DFT results

Q: What does r2SCAN give for Zr4PbBi [I4mm]?
A: The calculated E_g is 0.00 eV.